DFT results

monoclinic BaEu₂Cu₆Al₃ (C2/m, No. 12), +1.2% (010) biaxial strain / TM / magnetic moment per atom: 1.2 μB/atom
orthorhombic Ba₂CdS₃ (Pnma, No. 62) / HSE06@PBE / calculated minimum direct energy gap: 3.093 eV